DFT results

aluminum nitride (AlN), +1.5% [1-100]/[11-20] shear strain; PBEsol+D3(BJ); hole mass (harmonic mean over directions): 0.684 m_e; energy relative to the unstrained cell: 0.864 meV/atom; shear stress: 1.790 GPa
Sr2CuSb (Fm-3m); r²SCAN; hole mass (harmonic mean over directions): 0.103 m_e; shear modulus (Hill average): 22.99 GPa; Young's modulus (Hill average): 57.15 GPa; elastic constant C11: 77.53 GPa; elastic constant C12: 16.85 GPa
C14H8Se2 (P21/c); r²SCAN (remark: doubtful); hole mass (harmonic mean over directions): 3.412 m_e
SrAu2GeS2Se2 (P1); r²SCAN; hole mass (harmonic mean over directions): 0.724 m_e
SnSiGeO6 (P1), (010) biaxial strain, ε_∥ = +2.4%, ε_⊥ = 0; r²SCAN (remark: doubtful); hole mass (harmonic mean over directions): 4.400 m_e
Sr2ZrO2Te2 (I4/mmm); LDA; hole mass (harmonic mean over directions): 0.235 m_e; shear modulus (Hill average): 48.31 GPa; Young's modulus (Hill average): 117.0 GPa; elastic constant C11: 181.5 GPa; elastic constant C12: 80.08 GPa
Pb5ZnSe6 (C2/m), under uniaxial strain of +3% in the [001] direction, other dimensions fixed; PBEsol (remark: doubtful); hole mass (harmonic mean over directions): 0.245 m_e
Ba3Pb5O8 (I4mm); PBEsol+D3(BJ); hole mass (harmonic mean over directions): 1.870 m_e
K3SbO4 (P-43n), (001) biaxial strain, ε_∥ = -4.5%, ε_⊥ = 0; BLYP+D3 (remark: doubtful); hole mass (harmonic mean over directions): 4.956 m_e
CsRbAgBi (P21/m); r²SCAN; hole mass (harmonic mean over directions): 2.135 m_e
C8H12N4 (P-1), uniaxially strained by -2.4% along [001]; HSE06+D3 (remark: doubtful); hole mass (harmonic mean over directions): 8.253 m_e
CuCNS (P63mc), +2.25% [0001]/[11-20] shear strain; PBEsol+D3(BJ); hole mass (harmonic mean over directions): 0.818 m_e
C3H5AuClN (P21/m), at 2 gigapascals; HSE06+D3 (remark: doubtful: two programs disagree under rVV10); hole mass (harmonic mean over directions): 2.658 m_e
ScAsO3 (R3m); PBEsol; hole mass (harmonic mean over directions): 1.807 m_e; shear modulus (Hill average): 30.77 GPa; Young's modulus (Hill average): 82.88 GPa; elastic constant C11: 180.8 GPa; elastic constant C12: 105.5 GPa
NaBrF (I4/mmm), in the unit cell of NaClF; LDA; hole mass (harmonic mean over directions): 0.965 m_e
InAl3P3Sb (Pmm2), uniaxially strained by +2% along [001]; PBEsol (remark: doubtful); hole mass (harmonic mean over directions): 0.359 m_e
Mg2HgCdSe4 (P3); PBEsol; hole mass (harmonic mean over directions): 0.251 m_e; energy relative to the P3m1 order: 0.470 meV/atom
SnS2O8 (C2/m); HSE06 (remark: doubtful); hole mass (harmonic mean over directions): 5.023 m_e
germanium dioxide (GeO2) (I41/amd); r2SCAN+SOC (remark: doubtful); hole mass (harmonic mean over directions): 1.967 m_e
BiMoN3 (Ama2); rSCAN; hole mass (harmonic mean over directions): 0.456 m_e
BaAgPO4 (I-4); BLYP (remark: doubtful); hole mass (harmonic mean over directions): 7.026 m_e
SnZnS2 (P63mc); MVS; hole mass (harmonic mean over directions): 0.630 m_e
BaAgPS4 (I-4); mBJ; hole mass (harmonic mean over directions): 3.131 m_e; median energy of the optical transitions: 7.570 eV
C6N6O3 (P21), +0.75% (001) biaxial strain; PBEsol+D3 (remark: doubtful); hole mass (harmonic mean over directions): 6.088 m_e
HfGeN2O (Cc); HSE06 (remark: doubtful); hole mass (harmonic mean over directions): 2.778 m_e
YScCu2O4 (P-3m1), -3.6% (0001) biaxial strain; TASK (remark: doubtful); hole mass (harmonic mean over directions): 1.571 m_e
C5H3BrN2Se2 (P1), at 4 GPa; r2SCAN+D3(BJ); hole mass (harmonic mean over directions): 1.294 m_e
SrBi2SnO6 (R3), -2.4% (10-10) biaxial strain; PBEsol (remark: doubtful); hole mass (harmonic mean over directions): 6.054 m_e
TlHgSbBr6 (P312); LDA; hole mass (harmonic mean over directions): 3.157 m_e
Pb2Zn2S3Te (Amm2), in the unit cell of Pb2Cd2S3Te; r²SCAN; hole mass (harmonic mean over directions): 0.788 m_e
Cs2SCl2Br4 (I4/mmm); HLE16 (remark: doubtful); hole mass (harmonic mean over directions): 2.006 m_e
K2Na2PoS (P4/nmm); HSE06 (remark: doubtful); hole mass (harmonic mean over directions): 0.655 m_e